According to PBE, tetragonal HfPtBi(110) [I4mm, No. 107] (7.2 Å thin film) has a density of states within about 0.2 eV of the Fermi level of 0.727 states/eV per atom.

According to PBEsol, the (0001) surface of Ni3Sn [P63/mmc] (10.6 Å film) (remark: doubtful) has a density of states within about 0.2 eV of the Fermi level of 0.890 states/eV per atom.

At the LDA level, hexagonal ZrNiAl(101̄0) [P6̄2m, No. 189] (6.0 Å thin film) shows a density of states within about 0.2 eV of the Fermi level of 0.932 states/eV per atom.

According to r2SCAN, orthorhombic TiNbGe₄ [F222, No. 22] has a density of states within about 0.2 eV of the Fermi level of 0.332 states/eV per atom.

At the PBEsol level, monoclinic TiTaGe₂Si₂(100) [C2, No. 5] (8.5 Å thin film) shows a density of states within about 0.2 eV of the Fermi level of 0.587 states/eV per atom.

According to vdW-DF-C09, a (101̄0)-oriented film of NiZnSn₂ (thickness ~7 Å, Ge replacing the outermost Sn atoms) (remark: doubtful) has a density of states within about 0.2 eV of the Fermi level of 0.424 states/eV per atom.

At the PBE level, the (311) surface of Cu [Fm-3m] (12.8 Å film) shows a density of states within about 0.2 eV of the Fermi level of 0.275 states/eV per atom.

At the LDA level, monoclinic TiVSi₄(001) [P2/c, No. 13] (8.1 Å thin film) shows a density of states within about 0.2 eV of the Fermi level of 0.652 states/eV per atom.

According to PBE+SOC, D019 Ti3In [P63/mmc] (remark: doubtful) has a density of states within about 0.2 eV of the Fermi level of 0.853 states/eV per atom.

At the PBE level, the (001) surface of Ag [Fm-3m] (6.2 Å film) shows a density of states within about 0.2 eV of the Fermi level of 0.363 states/eV per atom.

According to PBEsol, Ni3Fe [I4/mmm] has a density of states within about 0.2 eV of the Fermi level of 0.980 states/eV per atom, a mean Fermi velocity of 2.434 10⁵ m/s, a spin polarisation near the Fermi level of -68.27 % and a largest spin moment on one atom of 2.782 μB. Experimentally, Ni3Fe (Cu3Au type, Pm-3m) has an ordered moment of 2.97 μB (for Fe, ordered, neutron diffraction).

According to LDA, orthorhombic HfNiGeSi(100) [Pmn2₁, No. 31] (7.8 Å thin film) has a density of states within about 0.2 eV of the Fermi level of 0.450 states/eV per atom.